DFT results

| formula | symmetry | case | method | result |
|---|---|---|---|---|
| CoNi₃Si₄ (cobalt nickel silicide) | R3 | same cell size and shape as PtNi₃Si₄ | PBE | mean NN distance 2.401 angstrom; avg. NN distance at the Co site (13 neighbors) 2.652 angstrom |
| In₄Te₂SeS | P3m1 | - | r2SCAN+D4 | computed minimum direct energy gap 0.603 eV |